Calculated properties

compound  system  method  remark  energy required to form the defect in charge state -1 [eV]
interstitial chlorine in amorphous indium zinc oxide (In:Zn = 1:5)  at a site where it rests at charge -1 as a chloride ion, with Cl bonded to Zn at 2.55 Å, In at 2.55 Å, Zn at 2.77 Å, Zn at 2.81 Å, Fermi level at the conduction band minimum, against ½Cl2  r²SCAN  a learned potential made the glass; not checked against measurements; one site in one model; includes a lasting rearrangement of the glass  -0.97